{"compound": "HfZr2TaN4", "space_group": "P-6m2", "system": "neutral Zr-on-Hf antisite, 32-atom cell", "method": "r2SCAN", "mean outward shift of the defect site's first shell of neighbours [Å]": 0.020, "largest shift of a host atom [Å]": 0.021}